{"formula": "unsupported 6-cation-layer (001) slab cleaved from ferroelectric o-HfO2 (Pca21)", "case": "polar axis c, 1×2 cell, with 2 × (OH⁻ added on the positive face and H⁺ added on the negative face), doped with 1 La for Hf and 1 F for O per 52 Å² cell, dopants in the outermost cation layer at the polarization's negative face", "xc": "r2SCAN+rVV10", "remark": "not checked against measurements", "shortest distance from La to F [Å]": 2.87, "mean change in the bond vectors far from the dopants [Å]": 0.01}